Computed values

* tetragonal Ti$_4$O$_5$ in I4/m, N atom occupying an O lattice site (N$_{O}$) (5-fold site), 1 of 20 replaced: r2SCAN+D3(BJ)-ATM D(E) averaged from about 0.4 eV below to about 0.4 eV above E$_F$ 0.398 states/eV per atom
* trigonal Zn$_4$S$_3$Te in P3m1: Stillinger-Weber (force field) minimum optical phonon frequency ω$_{min}$ at the Γ point (imaginary modes negative) 55.23 cm^-1
* Al2CS in R3m, As substituting for C, under -2% of biaxial strain in the (0001) plane (on the ordered crystal's own axes), 1 in 7: PBE substitution energy E$_{sub}$ 0.53 eV
* CsKTe3 in Cmc21, (110) surface, 6.9 Å film: PBE+D3 electron affinity χ 3.19 eV
* orthorhombic Ti$_2$Zr$_3$N$_5$ in Immm: PBEsol volume per atom 10.9 Å^3/atom
* L12-ordered Fe$_3$Pt (111) surface, d$_{slab}$ = 6.4 Å: EAM (force field) surface energy per unit area 2.09 J/m^2
* rhombohedral LaY$_3$Zr$_4$O$_{14}$ in R$\bar{3}$m: SevenNet-0+D3(BJ) (machine-learned potential) polycrystalline shear modulus in the Voigt-Reuss-Hill approximation 79.06 GPa, E$_{Hill}$ 204.4 GPa, highest phonon frequency at q = 0 for the cell used in the calculation 753.5 cm^-1, E$_{mix}$ (ref. La$_2$Zr$_2$O$_7$ and Y$_2$Zr$_2$O$_7$, both Fd$\bar{3}$m) 3.595 meV atom⁻¹, Hill-averaged Poisson ratio 0.292, polycrystalline longitudinal sound velocity 6.987 km/s
* zinc-blende ZnSe in F$\bar{4}$3m: HSEsol theoretical direct gap E$_g$,dir 2.381 eV [measured: band gap 2.7 eV (zincblende, 298 K)]
* rhombohedral Ge$_3$Si$_2$ in R$\bar{3}$m, neutral Ge antisite on the Si site (Ge$_{Si}$) (next to 4 Ge), 30-atom supercell: PBEsol (remark: doubtful) theoretical max. energy gap near E$_F$ 0.355 eV, theoretical energy gap between occupied and unoccupied states 0.355 eV [measured: Si0.4Ge0.6 (alloy, amorphous): optical gap 1.41 eV (film, hydrogenated alloy)]
* α-ThSiO$_4$ (100) surface, d$_{slab}$ = 10.7 Å: r2SCAN+D4 surface energy per unit area 1.04 J/m^2
* rhombohedral BiSbSeTe$_2$ in R3m, 2D form, 3-layer: HSE06@PBE (remark: doubtful) electron affinity χ 4.33 eV
* AuNiPdSn in P3m1, (11-20) surface, 8.0 Å film: r²SCAN theoretical E$_{gap}$ 0.00 eV